r²SCAN+rVV10 predicts that NdMo6S8 (space group R-3, #148) has an ω_p (maximum over directions) of 2.02 eV and a largest minus smallest principal plasma frequency of 0.89 eV.
r²SCAN+rVV10 gives YPt2Si2 (space group I4/mmm, #139) an ω_p (maximum over directions) of 6.00 eV and a largest minus smallest principal plasma frequency of 1.22 eV.
r²SCAN+D4 predicts that 1T-silicon ditelluride has an ω_p (maximum over directions) of 3.98 eV, a resistivity–MFP product of 23.7 10⁻¹⁶ Ω m², a ρ × λ (best axis) of 17.1 10⁻¹⁶ Ω m² and a resistivity times electron mean free path along the axis where the product is largest of 103.2 10⁻¹⁶ Ω m².
r²SCAN+rVV10 predicts that NdW6Te8 (space group R-3, #148) has an ω_p (maximum over directions) of 1.83 eV and a largest minus smallest principal plasma frequency of 0.78 eV.